La2Pt2Au3 [C2/m, monoclinic]
functional: r2SCAN
shear modulus G: 25.7 GPa
modulus of elasticity: 71.4 GPa
Poisson coefficient: 0.39
mass per unit volume: 13.5 g cm⁻³
modulus of hydrostatic compression: 106 GPa
elastic anisotropy (universal index): 1.0

NbRhGe [P-6m2, hexagonal]
functional: r2SCAN
Nb-site Vzz: -8.85 ×10²¹ V/m²
niobium electric field gradient (EFG) asymmetry parameter: 0.00
Nb quadrupolar coupling magnitude: 68.5 MHz
frequency of the uppermost Nb NQR line: 11.4 MHz
Rh-site Vzz: 3.37 ×10²¹ V/m²
rhodium electric field gradient (EFG) asymmetry parameter: 0.00